Computed values

amorphous SiO2 with 4.1 OH per 100 Å² of surface, reaction O-H* + Ru(cymene)(chd) → O-Ru(cymene)(chd·H)* (Ru(cymene)(chd) = (1,3-cyclohexadiene)(p-cymene)ruthenium) at a full inhibitor layer of acetic acid (bound by AcOH + OH* → C2H3O2* + H2O; 3.4 per nm²), 1.45 nm² surface unit cell, gas-phase pressure of 10 Pa by transition-state theory on rev-vdW-DF2//r2SCAN+rVV10 (remark: not checked against measurements; a spectator ligand has slipped on or left its metal; no saddle was found; one patch of a glass that a learned potential made; the product can fall back, so it assumes a further step that takes 1 s; the products lie above the transition state; the slab has a lower form; with estimated vibrations) => log10 of the net rate per site in s⁻¹, ignoring competing reactions (150 °C) -32.6, log10 of the net rate per site in s⁻¹, ignoring competing reactions (250 °C) -29.5, log10 of the net rate per site in s⁻¹, ignoring competing reactions (350 °C) -27.4